- RbSnS4 (space group P21/c): r2SCAN+rVV10 elastic constant (C44) 13.0 GPa, elastic constant (C55) 9.5 GPa, elastic constant (C66) 16.5 GPa, elastic constant (C15) 3.0 GPa, elastic constant (C25) 5.4 GPa, elastic constant (C35) 1.7 GPa
- CeMgTl (space group P-62m, hexagonal): DFT-r2SCAN elastic constant (C11) 87.9 GPa, elastic constant (C12) 25.7 GPa, elastic constant (C13) 33.8 GPa, elastic constant (C33) 94.7 GPa, elastic constant (C44) 48.3 GPa
- Ba2GeTe2F2 (space group P-4m2): r2SCAN+rVV10 (remark: elastically unstable) elastic constant (C11) 67.2 GPa, elastic constant (C12) 29.5 GPa, elastic constant (C13) 36.3 GPa, elastic constant (C33) 47.4 GPa, elastic constant (C44) -41.0 GPa, elastic constant (C66) 16.7 GPa
- Pt5Te4 (space group P2_1/c, monoclinic): DFT-r2SCAN elastic constant (C11) 185 GPa, elastic constant (C12) 114 GPa, elastic constant (C13) 84.5 GPa, elastic constant (C22) 146 GPa, elastic constant (C23) 104 GPa, elastic constant (C33) 182 GPa
- Ti6Ir5Cu (space group Cmmm, orthorhombic): DFT-r2SCAN elastic constant (C44) 95.8 GPa, elastic constant (C55) 99.6 GPa, elastic constant (C66) 79.2 GPa
- SrPd2Sn2 (space group C2/m): DFT-r2SCAN elastic constant (C44) 15.8 GPa, elastic constant (C55) 26.0 GPa, elastic constant (C66) 18.3 GPa, elastic constant (C15) 7.3 GPa, elastic constant (C25) -9.8 GPa, elastic constant (C35) -2.2 GPa
- Fe2As3P (space group Pm, monoclinic): DFT-r2SCAN elastic constant (C11) 358 GPa, elastic constant (C12) 104 GPa, elastic constant (C13) 72.3 GPa, elastic constant (C22) 275 GPa, elastic constant (C23) 32.7 GPa, elastic constant (C33) 389 GPa
- Sc3CuSe (space group Cmcm, orthorhombic): DFT-r2SCAN elastic constant (C44) 36.9 GPa, elastic constant (C55) 42.2 GPa, elastic constant (C66) 58.7 GPa
- Sr5In2Al3Sn (space group P-6m2, hexagonal): DFT-r2SCAN elastic constant (C11) 66.2 GPa, elastic constant (C12) 21.9 GPa, elastic constant (C13) 24.2 GPa, elastic constant (C33) 64.5 GPa, elastic constant (C44) 21.4 GPa
- CuMnGaS3 (space group Cm, monoclinic): DFT-r2SCAN elastic constant (C46) -7.6 GPa
- Ba2RhIn (space group Amm2, orthorhombic): DFT-r2SCAN (remark: elastically unstable) elastic constant (C44) 11.5 GPa, elastic constant (C55) -12.1 GPa, elastic constant (C66) 17.0 GPa
- SrGaGeH (space group P3m1, trigonal): DFT-r2SCAN elastic constant (C11) 143 GPa, elastic constant (C12) 31.7 GPa, elastic constant (C13) 21.2 GPa, elastic constant (C33) 73.5 GPa, elastic constant (C44) 41.3 GPa, elastic constant (C14) -15.4 GPa